First-principles data

Q: What does r²SCAN+rVV10 give for a PtCoO₂ (0001)/NaAlF₄ (010) junction?
A: The shortest distance across is 2.38 Å and the interface dipole is 2.43 eV.

Task: estimate the r²SCAN+rVV10 result for a MgAg (100)/Cu₂WS₄ (001) junction.
Answer: shortest distance across 2.48 Å and interface dipole -0.995 eV

Q: What does r²SCAN+rVV10 give for a LuS (100)/NaErS₂ (101̄4) junction?
A: The shortest distance across is 2.77 Å and the interface dipole is -0.371 eV.

Q: What does r²SCAN+rVV10 give for Fd-3m LiGa(100) on I-42m Cu2CdSiTe4(001)?
A: The shortest distance across is 2.47 Å and the interface dipole is -0.412 eV.